Simulation summary

[r²SCAN+rVV10] zinc-blende ZnPo(110): surface energy = 0.4 J/m2
[HSE06] Rb2HfTaON3 (space group Pbca): calculated least direct gap = 3.21 eV
[r²SCAN+rVV10] In4SbTe3 (space group Pm-3m): bulk modulus = 53 GPa
[r2SCAN] Ge2As2S7 (space group P-1): volume = 28 Å³/atom
[r2SCAN] CuTaS2 (space group R3m): density = 7.90 g/cm³, cohesive energy = 5.34 eV/atom, states at Fermi level = 0.019 per eV per atom
[HSE06] diyttrium trisulfide (space group P-4m2): calculated band gap = 1.2 eV; vs expt.: Y2S3 (monoclinic, P21/m): band gap 2.58 eV
[r²SCANh] BiCuSn3Te5 (space group P3m1): energy of formation = -0.2 eV/atom
[a learned potential, harmonic, on a structure that the potential relaxed and DFT didn't] Cu2Ti2GeO8 (space group C2/m): lowest optical phonon at Γ (negative if imaginary) by a learned potential = 75 cm⁻¹, highest phonon at Γ without the LO shift by a learned potential = 732 cm⁻¹, lowest phonon among the waves that double the cell (negative if imaginary) by a learned potential = 69 cm⁻¹, most imaginary phonon (negative, or 0 if there is none) by a learned potential = 0 cm⁻¹, top of the phonon spectrum by a learned potential = 793 cm⁻¹, mean phonon frequency by a learned potential = 393 cm⁻¹
[rev-vdW-DF2] silver(II) chloride (space group I41/amd): energy of formation = -0.5 eV/atom
[Boltzmann equation in the hybrid HSE06] ordered CdSe0.5S0.5 (space group I-42d), temperature: 300: mean lattice thermal conductivity in HSE06 at 300 K = 10.6 W/(m K), lattice thermal conductivity in its worst direction at 300 K by the Boltzmann equation in HSE06 = 10.54 W/(m K), ratio of the best direction's lattice thermal conductivity to the worst's at 300 K by the Boltzmann equation in HSE06 = 1.02, mean width of the phonons, as a share of their frequency, at 300 K by the Boltzmann equation in HSE06 = 2.13 %, share of the lattice thermal conductivity that is tunnelling between modes at 300 K by the Boltzmann equation in HSE06 = 1.52 %
[r2SCAN] Fe5B6 (space group Cmmm): net moment = 0.8 μB/atom
[r2SCAN] Mg3GeSe4 (space group Cmmm): bulk modulus = 65 GPa